Computed values

crystal & symmetry & theory & average of the 12 shortest interatomic distances from the Ir site [Å] \\
\hline
Fe$_{3}$Ir$_{5}$CoNi & No. 6 & PBEsol & 2.598 \\
IrCu$_{6}$ & No. 12 & PBEsol & 2.585 \\